At the r2SCAN level, an O atom (bonded to 3 Ga at 1.86 to 1.89 Å) in In-Ga-Zn oxide (amorphous, 1:2:1 metal atomic ratio) (undefected host, quenched structure no. 4) (remark: such values missed their lab check; a learned potential made the glass) shows a quadrupole coupling C_Q of ¹⁷O of 6.04 MHz and a field-gradient asymmetry η of 0.54.
According to RPBE ΔSCF on r2SCAN+rVV10 geometries, a surface Mo atom (bonded to 10 Mo, and to S of the adsorbate; 0.1 Å above the adsorbate-free surface's top heavy atom) beside reacted MeSO3H (split into CH3OS (on Mo), O (on Mo) and OH (on Mo)) on pristine Mo(110) (surface coverage 0.89 nm⁻²) (remark: its lab check passed, but had no case like this; other products may be lower) has a core-level Mo 3d5/2 binding energy (from the Fermi level, calibrated to one measured line) of 227.67 eV and a core-level Mo 3d5/2 binding-energy shift (relative to the substrate's own line) of -0.23 eV.
According to r2SCAN, a B-on-Si substitution paired with an interstitial H atom in quartz (SiO2) (P3221) (charge 0, C1 symmetry, local vibrational mode: the 7th highest of 7, in a phonon gap) (remark: may lie within the host's longitudinal optical band) has a share of the mode's kinetic energy (on a nearby Si, the higher in share of 2 such) of 0.26, a share of the mode's kinetic energy (on an O 1.37 Å from the defect's B, the higher in share of 2 such) of 0.21, a share of the mode's kinetic energy (on the defect's B) of 0.17, a share of the mode's kinetic energy (on a nearby Si, the lower in share of 2 such) of 0.12, a share of the mode's kinetic energy (on an O 1.37 Å from the defect's B, the lower in share of 2 such) of 0.10 and a share of the mode's kinetic energy (on an O 0.97 Å from the defect's H) of 0.02.
According to binary-encounter-Bethe (BEB) theory on Hartree-Fock orbitals with an ωB97M-V threshold, gaseous BCl2 (name: boron dichloride) (remark: not checked against measurements) has a total electron-impact ionization cross section at 70 eV of 7.86 Å², a total electron-impact ionization cross section at 100 eV of 7.55 Å², a total electron-impact ionization cross section at 200 eV of 5.84 Å², a total electron-impact ionization cross section at 500 eV of 3.35 Å² and a total electron-impact ionization cross section at 1000 eV of 2.01 Å².
At the HSE06 ΔSCF on r2SCAN+rVV10 geometries level, a surface Hf atom (bonded to 5 O, and to 2 F of the adsorbate; 1.2 Å below the adsorbate-free surface's top heavy atom) beside reacted WF6 (split into F5OW (with O from the slab, on Hf) and F (on Hf)) on bare monoclinic-phase HfO2 (001) substrate (surface coverage 0.95 nm⁻²) (remark: its lab check passed, but had no case like this; the surface is metastable, as it has a lower form; other products may be lower; less sure for a transition metal in a compound) shows a core-level Hf 4f7/2 binding-energy shift (relative to the substrate's own line) of 0.51 eV.
According to r2SCAN+SOC + Boltzmann transport with a constant mean free path, Pt3Lu5 (P63/mcm) (at the r2SCAN equilibrium geometry) (remark: not checked against measurements) has a transverse orbital magnetoresistance Δρ/ρ (averaged over three axes, with field times mean free path at 100 T nm) of 2.2 %, a transverse orbital magnetoresistance Δρ/ρ (averaged over three axes, with field times mean free path at 1000 T nm) of 57 %, a longitudinal orbital magnetoresistance Δρ/ρ (averaged over three axes, with field times mean free path at 100 T nm) of 0.96 % and a longitudinal orbital magnetoresistance Δρ/ρ (averaged over three axes, with field times mean free path at 1000 T nm) of 22 %.
At the TASK on r2SCAN+rVV10 geometries level, phosphorus-doped 2H-MoS2 (P63/mmc) at a doping level of 7.7×10²⁰ atoms/cm³ (2.08% S-site substitution) (layered bulk, periodic dopants (q = 0), undoped r2SCAN+rVV10 cell, w/o SOC) (remark: the same calculation in HSE06 missed its lab check) shows an optical effective mass (undoped host with as many holes in rigid bands) of 0.821 m_e and a unscreened plasma energy (undoped host with as many holes in rigid bands) of 1.14 eV.
At the r2SCAN level, tetragonal (P42/nmc) HfO2 with Si on 6.25% of the cation sites (stress-free, one quasi-random Hf30Si2O64 cell) (remark: the same calculation in r2SCAN+rVV10 missed its lab check; the tetragonal cell is distorted, and is tetragonal only on average) shows an energy relative to the polar Pca21 phase of -11.7 meV per formula unit.
At the ωB97X-D3(BJ) level, gaseous H2NO (name: aminoxyl radical) shows a harmonic wavenumber (mode 1 of 6 in ascending order) of 283 cm-1, a harmonic wavenumber (mode 2 of 6 in ascending order) of 1286 cm-1, a harmonic wavenumber (mode 3 of 6 in ascending order) of 1431 cm-1, a harmonic wavenumber (mode 4 of 6 in ascending order) of 1680 cm-1, a harmonic wavenumber (mode 5 of 6 in ascending order) of 3468 cm-1 and a harmonic wavenumber (mode 6 of 6 in ascending order) of 3599 cm-1.
According to LAK ΔSCF on r2SCAN geometries, an O atom (neighbours Ga at 1.81 Å (which has 4 O), Zn at 1.98 Å (4 O), In at 2.14 Å (5 O); 3.23 Å from the defect) at an O vacancy holding one H (charge -1; as H on metal; the missing O was bonded to 2 In and 1 Ga; nearest metals Ga at 1.6 Å, In at 2.3 Å, Ga at 3.3 Å, In at 3.6 Å and In at 3.7 Å) in low-density non-crystalline InGaZnO4 (mass density 4.75 g/cm³) (remark: not checked against measurements; a learned potential made the glass; metals trap two of the electrons, and in HSE06 such forms are almost never as stable as charge +1; without the cell's charged background, about 0.2 eV higher per unit of positive charge) has a core-level O 1s binding-energy shift (relative to its element's mean in the defect-free film) of -0.51 eV.
At the PBEsol level, the band of the wag of NH2 bonded to Al (one mode per cell) at the reacting site after the step N-H* + HfCl4 → N-HfCl3* + HCl on AlN(10-10) with 1 ML NH2 atop surface Al and 1 ML H atop surface N (one per site) (cell area 0.9 nm²) (remark: not checked against measurements; the product may have lower forms; less sure, as it couples to atoms that were held) shows an infrared intensity (per cell, field normal to the surface) of 4.2 km/mol.
According to HSE06, a Rh-on-Ga substitution in GaN has a distance from the Rh atom to its nearest neighbour, N (charge -1) of 2.11 Å and a displacement of the Rh atom from the lattice site (charge -1) of 0.03 Å.
At the RPBE on rescaled r2SCAN geometries level, a freestanding 0.93-nm-thick (100)-oriented thin film of AlMo3 (Pm-3n) (7-atomic-layer slab, Al/Mo termination on both surfaces, T = 300 K, transport along the higher-conductivity in-plane <100> direction) (remark: not checked against measurements) shows a ballistic conductance per width (Fermi level shifted by -0.2 eV) of 7.48 G₀/nm, a ballistic conductance per width (Fermi level shifted by -0.1 eV) of 7.81 G₀/nm, a ballistic conductance per width (Fermi level shifted by +0.1 eV) of 6.69 G₀/nm and a ballistic conductance per width (Fermi level shifted by +0.2 eV) of 7.43 G₀/nm.
According to detailed balance with unit sticking on r2SCAN+rVV10//rev-vdW-DF2, surface-bound Cl atom on Si-terminated NiSi2(111) (remark: the same calculation in rev-vdW-DF2 missed its lab check on binding energies) has a log10 of the desorption rate constant in s⁻¹ (200 °C) of -24.6, a log10 of the desorption rate constant in s⁻¹ (300 °C) of -17.9 and a log10 of the desorption rate constant in s⁻¹ (400 °C) of -13.1.
According to DD-PBE0 on HSE06 geometries, C on the Si site paired with a Si vacancy in 4H-SiC (4H polytype, charge -2, spin 1, on the hexagonal site of Si and the quasi-cubic site of Si, about C1 symmetry, nucleus: Si with 4 C at 1.83 to 1.93 Å, 3.53 Å from the atom with the most spin) has a net spin on the atom (in its Voronoi cell) of 0.008 electrons.
According to RPBE on r2SCAN geometries, substitutional Al solute on the Ru site at a coherent (111) twin boundary in Ru (Fm-3m) (remark: not checked against measurements; the reference site may not be converged) has a segregation energy (on the site nearest the fault plane, negative if bound) of 0.082 eV and a segregation energy (on the lowest site near the fault, negative if bound) of -0.063 eV.
At the r2SCAN+rVV10 level, perovskite SrTiO3 with 1 Bi for Sr and 1 Na for Sr in 4 formula units (lowest arrangement found, stress-free, space group Pm, pseudocubic axes a ≤ b ≤ c) (remark: not checked against measurements; the cell is polar, so this may be a frozen ferroelectric's response; omits the quantum motion that keeps real SrTiO3 non-polar; includes local shifts around the defects) shows an ionic polarization from formal charges of 39.9 μC/cm².
According to rev-vdW-DF2 on r2SCAN+rVV10 geometries, one V atom on free-standing monolayer h-BN with a four-atom hole (one N and its three neighbours) whose 6 rim atoms are replaced by O (remark: not checked against measurements; assumes that the spin changes freely; this method shows no barrier at that structure) has a barrier to pass through the sheet from where it lands of -0.03 eV.
According to ωB97M-V//ωB97X-D3(BJ), the gas-phase dissociative ionization e⁻ + La(SH)2 → La(SH)⁺ + SH + 2 e⁻ (remark: not checked against measurements) has a thermochemical threshold energy at 0 K of 9.33 eV.
At the r2SCAN+rVV10//rev-vdW-DF2 level, SiCH3* + H* → CH4* + Si* on an Si-terminated NbSi2(10-12) slab (remark: the same calculation in rev-vdW-DF2 missed its lab check) shows an activation barrier from the separately adsorbed reactants of 2.45 eV.
At the ωB97M-V//PBE0-D3(BJ) level, the gas-phase reaction TiCl(OMe)3 → Ti(OMe)3 + Cl shows a bond dissociation enthalpy at 298 K of 406.3 kJ/mol, a Gibbs energy of reaction at 298 K and 1 bar of 355 kJ/mol, a Gibbs energy of reaction at 500 K and 1 bar of 319 kJ/mol and a Gibbs energy of reaction at 700 K and 1 bar of 283 kJ/mol.
At the rev-vdW-DF2//r2SCAN+rVV10 level, the initially bare (10-10) surface of wurtzite ZnO, with 0.7 nm⁻² O each replaced by 2 F (1.34 nm² surface cell) shows a shift of the vacuum level from the unmodified surface (against the potential deep in the slab) of 0.22 eV.
According to r2SCAN-D4//ωB97X-D3(BJ), the gas-phase dissociative electron attachment e⁻ + IrCp(NMe3) → Ir(NMe3) + Cp⁻ (remark: not checked against measurements) has a thermochemical threshold energy at 0 K of 1.79 eV.
According to HSE06, a silicon dangling bond (three carbon neighbors) with added fluorine near the interface between SiO2 and the (11-20) face of 4H-SiC (0.8 Å deep in the 4H-SiC, measured from interface 1) (remark: one site in one model; the site was built around H, so may be tight; a lower structure may be missing; not checked against measurements) has a binding energy (positive if bound) relative to interstitial F 5.7 Å into the 4H-SiC (Fermi level at the VBM of 4H-SiC) of 5.34 eV, a binding energy (positive if bound) relative to interstitial F 5.7 Å into the 4H-SiC (Fermi level at mid-gap of 4H-SiC) of 6.67 eV and a binding energy (positive if bound) relative to interstitial F 5.7 Å into the 4H-SiC (Fermi level at the CBM of 4H-SiC) of 4.80 eV.